Simulation summary

According to r2SCAN on r2SCAN+rVV10 geometries, a surface Si atom (bonded to 3 Co and 3 Si, and to B of the adsorbate; level with the adsorbate-free surface's top heavy atom) beside intact adsorbed BH3 on Si-terminated bare CoSi2(111) surface (outermost trilayer Si-Co-Si) (adsorbed at a surface density of 0.91 × 10¹⁴ per cm²) has a Bader charge of Si (ground state) of 0.61 e and a Bader charge of Si (with the core hole, counting its charge) of -0.56 e.
At the r2SCAN on r2SCAN+rVV10 geometries level, a surface Si atom (bonded to 3 Ge, and to O of the adsorbate; 2.7 Å below the adsorbate-free surface's top heavy atom) beside reacted N2O (split into N2 (with no bond to the surface) and O (on Si)) on OH/H-terminated Si0.5Ge0.5(100) (OH on Si and H on Ge of each dimer, alternating sides along the row) (adsorbed at a surface density of 0.82 × 10¹⁴ per cm²) (remark: one random arrangement of the alloy; other products may be lower) shows a Bader charge of Si (ground state) of 1.18 e and a Bader charge of Si (with the core hole, counting its charge) of 0.42 e.
At the r2SCAN on r2SCAN+rVV10 geometries level, a surface Si atom (bonded to 4 Ni and Si, and to N of the adsorbate; level with the adsorbate-free surface's top heavy atom; one of 3 alike) beside intact adsorbed W(NtBu)2(NMe2)2 on bare NiSi(010), in the setting Pnma, whose b is the shortest axis (coverage 0.44 per nm²) (remark: the thin slab distorts; the surface is metastable, as it has a lower form; partly dissociated, with a bond stretched by over 18%) shows a Bader charge of Si (ground state) of 0.86 e, a Bader charge of Si (with the core hole, counting its charge) of 0.11 e and a range of the initial-state Si 2p3/2 shifts over the like atoms (highest less lowest) of 0.10 eV.
At the r2SCAN on r2SCAN+rVV10 geometries level, a surface Si atom (bonded to C and 2 Si, and to O of the adsorbate; 1.6 Å below the adsorbate-free surface's top heavy atom) beside reacted RuO4 (split into HORu (with H from the slab, on C) and 3 × O (on Si)) on Si(111) with CH3 chemisorbed on all top-layer Si atoms, one per atom (adsorbed at a surface density of 0.87 × 10¹⁴ per cm²) (remark: other products may be lower) shows a Bader charge of Si (ground state) of 1.19 e and a Bader charge of Si (with the core hole, counting its charge) of 0.35 e.
At the r²SCAN level, C on Si's site next to Ti on Si's site in beta-Si3N4 (P63/m) (charge 0) shows a Bader charge of Si (mean over 2 atoms 3.2 Å from the defect's centre) of 3.07 e, a Bader charge of N (one atom 3.3 Å from the defect's centre) of -2.29 e, a Bader charge of Si (one atom 3.4 Å from the defect's centre) of 3.09 e and a Bader charge of Si (mean over 2 atoms 4.1 Å from the defect's centre) of 3.08 e.
At the r2SCAN on r2SCAN+rVV10 geometries level, a surface Si atom (bonded to 4 O, and to N of the adsorbate; 1.4 Å below the adsorbate-free surface's top heavy atom) beside intact adsorbed SiH2(NHtBu)2 on dehydrated a-SiO2 surface carrying free OH groups (1.4 per nm²) alongside strained, exposed Si atoms (adsorbed at a surface density of 0.69 × 10¹⁴ per cm²) (remark: one small patch, and a learned potential made the glass; the surface is metastable, as it has a lower form) shows a Bader charge of Si (ground state) of 3.20 e and a Bader charge of Si (with the core hole, counting its charge) of 3.24 e.
According to r2SCAN on r2SCAN+rVV10 geometries, a Si atom (in Br3Si; bonded to 3 Br, and to Ti of the surface) of reacted SiBr4 (split into Br3Si (on Ti) and Br (on Ti)) on clean (100) surface of TiN (adsorbed at a surface density of 0.86 × 10¹⁴ per cm²) (remark: other products may be lower) has a Bader charge of Si (ground state) of 1.33 e, a Bader charge of Si (with the core hole, counting its charge) of 0.61 e and an adsorbate's gain of Bader electrons with the core hole (which overstates the charge transfer) of 0.85.
At the r²SCAN level, Si_Ni in a-Ni50Zr50 (sample mean, one value per site) (remark: a learned potential made the glass) shows a Bader charge of Si of -1.66 e, a Bader volume of Si of 21.9 Å³, a magnetic moment of Si of 0 μB and a distance from Si to its nearest atom of 2.47 Å.
At the r2SCAN on r2SCAN+rVV10 geometries level, a Si atom (in a molecule with no bond to the surface; bonded to 3 Cl and Si; one of 2 alike) of intact adsorbed Si2Cl6 on pristine iridium (111) substrate (adsorbed at a surface density of 0.98 × 10¹⁴ per cm²) (remark: at best metastable, as a reacted form is lower) shows a Bader charge of Si (ground state) of 2.18 e.
According to r2SCAN on r2SCAN+rVV10 geometries, a Si atom (bonded to H and 3 C) of intact adsorbed SiHMe3 on clean cubic TaN(100) in a distorted geometry (adsorbed at a surface density of 0.65 × 10¹⁴ per cm²) (remark: the thin slab distorts; the surface is metastable, as it has a lower form; at best metastable, as a reacted form is lower; the hole is probably overscreened in this small cell) has a Bader charge of Si (with the core hole, counting its charge) of 1.70 e and an adsorbate's gain of Bader electrons with the core hole (which overstates the charge transfer) of 0.53.
At the r2SCAN on r2SCAN+rVV10 geometries level, a Si atom (bonded to 3 O and C) of intact adsorbed SiPh(OMe)3 on Al2O3 (amorphous, 7.2 surface OH per nm²) (adsorbed at a surface density of 0.45 × 10¹⁴ per cm²) (remark: one small patch, and a learned potential made the glass; the surface is metastable, as it has a lower form) shows a Bader charge of Si (ground state) of 3.09 e, a Bader charge of Si (with the core hole, counting its charge) of 2.93 e and an adsorbate's gain of Bader electrons with the core hole (which overstates the charge transfer) of 0.09.
According to r2SCAN on r2SCAN+rVV10 geometries, a Si atom (in ClH2Si; bonded to 2 H and Cl, and to O of the surface) of reacted SiH2Cl2 (split into ClH2Si (on La and O) and Cl (on La)) on bare (0001)-oriented slab of hexagonal La2O3 (adsorbed at a surface density of 0.83 × 10¹⁴ per cm²) (remark: other products may be lower; a little less sure, as it converged slowly) has a Bader charge of Si (with the core hole, counting its charge) of 2.27 e and an adsorbate's gain of Bader electrons with the core hole (which overstates the charge transfer) of 0.31.
According to r²SCAN, the Zn–Si complex (ZnGa–SiGa) in cubic gallium phosphide (charge 0, atom: Si with 4 P at 2.26 to 2.29 Å, part of the defect) has a Bader charge of Si (ground state) of 1.94 e.
At the r²SCAN level, the Ga–As complex (GaSi–AsSi) in 4H-silicon carbide (4H, 0 charge state, two Si sites coordinated by 4 C (1.88–1.89 Å) and by 4 C (1.89–1.90 Å) respectively) shows a Bader charge of Si (mean over 2 atoms 3.4 Å from the defect's centre) of 2.77 e, a Bader charge of Si (mean over 2 atoms 4.1 Å from the defect's centre) of 2.77 e and a Bader charge of Si (mean over 2 atoms 4.4 Å from the defect's centre) of 2.79 e.
At the r²SCAN level, the Si–Sc complex (SiHf–ScHf) in monoclinic hafnia (charge -1, atom: Si with 4 O at 1.63 to 1.72 Å, part of the defect) shows a Bader charge of Si (ground state) of 3.16 e.
At the r2SCAN on r2SCAN+rVV10 geometries level, a Si atom (bonded to N and 3 C) of intact adsorbed SiMe3(NMe2) on clean (110) surface of InP (adsorbed at a surface density of 0.68 × 10¹⁴ per cm²) shows a Bader charge of Si (ground state) of 2.85 e, a Bader charge of Si (with the core hole, counting its charge) of 2.02 e and an adsorbate's gain of Bader electrons with the core hole (which overstates the charge transfer) of 0.14.
At the r2SCAN on r2SCAN+rVV10 geometries level, a Si atom (in Cl3Si; bonded to 3 Cl, and to Mg of the surface) of the adsorbed product of the step Si2Cl6 → SiCl3* + SiCl3* (SiCl3 = trichlorosilyl) on clean (100) surface of MgO (adsorbed at a surface density of 0.71 × 10¹⁴ per cm²) (remark: the product may have lower forms) shows a Bader charge of Si (ground state) of 1.48 e, a Bader charge of Si (with the core hole, counting its charge) of 1.22 e and an adsorbate's gain of Bader electrons with the core hole (which overstates the charge transfer) of 0.17.
At the r²SCAN level, an added Si atom (bonded to 5 O at 1.71 to 1.84 Å; 2.2 Å into the amorphous Al2O3 from the electrode's outer plane) at Si on Al's site (2.2 Å into the amorphous Al2O3 from the electrode's outer plane) in a stack of TiN(001)–amorphous Al2O3–TiN(001) junction with O added at an areal density of 5.2 nm⁻² (remark: one small model of the interface; the stack has a lower, rebuilt form) shows a Bader charge of Si (ground state) of 3.28 e and a gain of electrons on the atom with a core hole (in the bands within about 1 eV of the Fermi level) of 0.03.
According to r²SCAN, the N–F complex (NO–FO) in zircon-type hafnium silicate (charge state 0) has a Bader charge of Si (one atom 1.1 Å from the defect's centre) of 3.13 e, a Bader charge of Hf (one atom 2.0 Å from the defect's centre) of 2.69 e, a Bader charge of O (mean over 2 atoms 2.5 Å from the defect's centre) of -1.48 e, a Bader charge of O (mean over 2 atoms 2.6 Å from the defect's centre) of -1.48 e, a Bader charge of O (one atom 3.0 Å from the defect's centre) of -1.49 e and a Bader charge of O (one atom 3.3 Å from the defect's centre) of -1.47 e.
According to r2SCAN on r2SCAN+rVV10 geometries, a Si atom (bonded to 2 H and 2 C, and to 2 Cu of the surface) of intact adsorbed SiH2Me2 on bare Cu(111) (coverage 1.14 per nm²) has a Bader charge of Si (ground state) of 2.31 e, a Bader charge of Si (with the core hole, counting its charge) of 1.09 e and an adsorbate's gain of Bader electrons with the core hole (which overstates the charge transfer) of 0.94.